Crystal; Functional; Remark; k_hop,down per path (T = 25 °C) [s⁻¹]; k_hop,down per path (T = 100 °C) [s⁻¹]; k_hop,down per path (T = 250 °C) [s⁻¹]; k_hop,down per path (T = 400 °C) [s⁻¹]
a single Fe adatom at an A step (with a square microfacet) of Pt(111); transition-state theory on RPBE with PBEsol's prefactor; the same calculation in r2SCAN+rVV10 missed its lab check on barriers; 16000; 730000; 5.8e+07; 6.6e+08